Computed values

Compound; Symmetry; System; Theory; Remark; Result
ZnInGaO4; R3m; B on O's site, on the 3a site with 3 Ga neighbours at a mean 1.91 Å; r²SCAN with HSE06 band edges; "a lower state may be missing; a further charge may be stable"; "highest stable charge state 5 e; lowest stable net charge 2 e"
fragmentation of a C6 chain adsorbed on Mo(321) into surface-bound CCCCC and an adsorbed carbon monomer; -; chain-C6: a chain of bare carbon atoms; rev-vdW-DF2; -; "d(C–C) at the saddle point for the bond being cleaved 2.23 angstrom; magnitude of the TS imaginary frequency with the slab atoms held fixed 273 cm^-1; q_ads(TS), net Bader charge -3.81 e; ZPVE correction to the forward barrier height -0.03 eV"
an isolated pair of neutral Li and Hf atoms; -; lowest electronic state found, classical scattering by the repulsive part of the potential, Hf striking Li at rest, by laboratory energy; scalar-relativistic r²SCAN; not checked against measurements; "elastic stopping cross section at 2672 eV 409 eV Å²; elastic stopping cross section at 8016 eV 649 eV Å²; elastic stopping cross section at 26719 eV 975 eV Å²; elastic stopping cross section at 80157 eV 1240 eV Å²"
In2O3 in the amorphous phase; -; O atom (neighbours In at 2.08 Å (which has 6 O), In at 2.15 Å (5 O), In at 2.16 Å (5 O), In at 2.26 Å (6 O)), defect-free, quenched sample 1, 1 eV broadening, energy scale calibrated to ZnO's measured peak; LAK with a full core hole on r²SCAN geometries; "such values missed their lab check; a learned potential made the glass"; "O K-edge absorption threshold (taken at a cross-section of 0.25 Mb) 531.77 eV; centroid energy of the O K-edge absorption spectrum between 528 and 548 eV 538.38 eV; O K-edge XANES peak energy (peak 1 of 2) 533.6 eV; position of the 2nd of 2 oxygen K-edge absorption peaks 538.2 eV"
Cu(H2O)4+ + C3H3NS = Cu(C3H3NS)(H2O)3+ + H2O (aqueous); -; ligand, in any protonation state: thiazole; PBE0-D3(BJ)/SMD//B3LYP-D4 with 12 explicit outer waters; "the same calculation in ωB97M-V/SMD missed its lab check; the method's mean absolute error on like measurements is 2.2 log units"; log10 of the association constant at 25 °C 5.3
Cu_2 cluster on monolayer MoTe2; -; lowest heaped or upright form; r²SCAN+rVV10; -; "d_min(Cu-Cu) in the cluster 2.22 angstrom; d_min(Te_surf) 2.50 angstrom; cluster net charge from Bader analysis -0.09 e; cluster-projected net spin moment, Hirshfeld scheme 0.0 μB; E_adh (vs. isolated cluster at its as-adsorbed geometry, positive if bound) 1.71 eV"
aqueous conversion of [Fe(C3H2O4)(H2O)4] (octahedral, quintet, ligand bound by 2 carboxyl O) to [Fe(C3H2O4)(H2O)3] (trigonal bipyramidal, quintet, ligand bound by 2 carboxyl O); -; "balanced by liquid water; ligand, in any protonation state: malonate"; r²SCAN-D4/SMD//B3LYP-D4 with no outer waters; not checked against measurements; ΔG⦵ at 25 °C 7.3 kJ/mol
Si(100)-(2×1), with one H on each dimer atom; -; band of the Si-H stretch of SiH bonded to three Si (one mode per cell) at the reacting site before the step Si-H* + Hf(NEtMe)4 → Si-NEtMe* + HfH(NEtMe)3, 1.2 nm² cell; r²SCAN+rVV10; "not checked against measurements; this method's intensities are noisy on Si and Ge, and weak ones by twofold or more"; surface-normal component of the infrared intensity per cell 17 km/mol
the gas-phase ion-pair formation e⁻ + HNEtMe → C2H5⁻ + NHMe⁺ (rearranged) + e⁻; -; parent molecule: ethylmethylamine; ωB97M-V//ωB97X-D3(BJ); not checked against measurements; thermodynamic threshold energy at 0 K 9.62 eV
amorphous Al2SiO5; -; reaction Al-O + H2O → Al-OH + H-O of one molecule with one Al-O bond, at one 1.81 Å bond picked as typical, with the attacked Al bonded to 4 O, and the leaving O to 3 Al at angles of 110° and 115° to the bond; r²SCAN+rVV10; "barely checked against measurements; a learned potential made the glass; other bonds change too; probably about 0.2 eV too low, to judge by coupled cluster on molecules; the search is unsure in glasses with a metal; includes the molecule's move from another atom, where it may react more easily; the attacked bond doesn't fully break"; reaction barrier measured from the molecule's most stable state beside the bond 2.12 eV
CrB-type HfAl; -; -; TASK; not checked against measurements; "ρ₀λ product along a (constant mean free path approximation) 7.12 ×10⁻¹⁶ Ω m²; (ρ₀λ)_b, constant mean free path 21.1 ×10⁻¹⁶ Ω m²; ρ₀λ product along c (constant mean free path approximation) 19.9 ×10⁻¹⁶ Ω m²; directionally averaged resistivity–mean free path product, constant-λ approximation 12.6 ×10⁻¹⁶ Ω m²"
aqueous-phase [WO2(H3SiO4)(OH)(H2O)2]; -; "distorted octahedral, singlet, ligand bound by 1 O, protonated at O ×3; ligand, in any protonation state: silicate"; ωB97M-V/SMD//B3LYP-D4 with no outer waters; -; "W IAO atomic charge 2.06 e; Σq_IAO over the H3SiO4 ligand -0.46 e; mean q_IAO per oxo ligand -0.72 e; IAO partial charge of the OH ligand -0.42 e; mean IAO charge of the aqua ligands 0.13 e; most positive IAO partial charge among the hydrogen atoms 0.438 e"
GaAs(100)-(2×2), ending in As dimers with one H each; -; -; HSE06//r²SCAN+rVV10; a thin slab's edges, which may be those of its other face; "E_VBM − E_vac -5.13 eV; CBM vs. vacuum -3.41 eV"
reaction 2 RuCl4(g) + 7/3 Si3H8(g) → Ru2Si3(s) + 4 SiCl2(g) + 28/3 H2(g); -; -; ωB97M-V with measured sublimation enthalpies and rev-vdW-DF2's formation energy of the solid; this method missed its lab check; enthalpy of reaction at 298 K -10.79 eV
β-Si3N4(0001) with 6.0 NH2/nm² and 6.0 NH/nm²; -; "band of the rock of CH3 bonded to N (the 3rd highest in wavenumber of 4 such; 4 modes per cell) at the reacting site after the step N-H* + HfCp(NMe2)3 → N-Hf(C5H5)(NMe2)2* + HNMe2, 1.5 nm² cell"; rev-vdW-DF2; "such values missed their lab check in r2SCAN+rVV10; the product may have lower forms"; intensity-weighted band center in the harmonic approximation 1041 cm^-1
W(110), with half a layer of O in threefold hollows (2×1); -; "etch step *W + *OH + HCl(g) → *W-Cl + H2O(g) (HCl turning OH into H2O; once the site has reacted with 1 HCl), 1.13 nm² cell"; transition-state theory on rev-vdW-DF2//r²SCAN+rVV10; "not checked against measurements; a lower path may exist"; "log10 of the rate per empty site in s⁻¹ for gas-phase reactant at 1 Torr crossing the barrier at 25 °C 4.1; log10 of the rate per empty site in s⁻¹ for gas-phase reactant at 1 Torr crossing the barrier at 250 °C 3.5; log10 of the rate per empty site in s⁻¹ for gas-phase reactant at 1 Torr crossing the barrier at 600 °C 3.2; log10 of the surface reaction rate constant in s⁻¹ at 25 °C, from the adsorbed state 6.9; log10 of the surface reaction rate constant in s⁻¹ at 250 °C, from the adsorbed state 9.3; log10 of the surface reaction rate constant in s⁻¹ at 600 °C, from the adsorbed state 10.6"